- Pd5Al2 [#2], neutral vacancy on the aluminum sublattice (VAl), 28 atoms per supercell: DFT-r2SCAN avg. 1NN radial relaxation around the defect (+ outward, − inward) -0.024 Å, displacement d_max of the most displaced host atom 0.105 Å
- La6SnP2Se3 [P-1], Te substituting for Se (site 1 of 2), 1 in 9: DFT-HSE06 (remark: doubtful: it includes the strain energy of another functional's geometry) substitution energy E_sub 0.98 eV
- Pt8Ag [#162], (0001) surface plane, 6.8-Å-thick slab: DFT-HSE06 density of states N(E) averaged over approximately EF ± 0.2 eV 1.061 states/eV per atom
- TiWPt2Al4 [Pmm2]: DFT-r2SCAN a 3.863 Å, b-axis length 4.016 Å, unit cell dimension c 7.813 Å
- MnSbSe2Br [#62], (001) surface plane, 12.7-Å-thick slab: DFT-r2SCAN (remark: not the ground state) surface energy 0.22 J/m^2
- TaW3S3Se5 [#8], neutral tantalum self-interstitial (Ta_{i}), 24 atoms per supercell: DFT-HSE06 (remark: doubtful: the cells may differ in a second way, such as a distortion that only some of them made, so their differences needn't come from the stated change) density of states N(E) averaged over approximately EF ± 0.4 eV 0.197 states/eV per atom
- Pd4CuIn [#12], platinum replacing palladium (PtPd) (next to 2 Cu, 3 In and 7 Pd), substituted fraction x = 1/24: optB88-vdW (remark: doubtful: it includes the strain energy of another functional's geometry) substitution energy E_sub 0.11 eV
- SrMg9Y2 [#12], cadmium replacing magnesium (CdMg) (site 2 of 3), substituted fraction x = 1/27: MACE-MPA-0 (machine-learned potential) substitution energy E_sub -0.44 eV